- AuK$_5$P$_2$(11$\bar{2}$0) surface in R$\bar{3}$m, #166, d$_{slab}$ = 11.1 Å: r2SCAN IP 2.2 eV
- Si6C in R3m, neutral Si vacancy (site 11 of 12), 42-atom cell: v2-sregTM DOS near E$_F$ (about ±0.4 eV) 0.148 states/eV per atom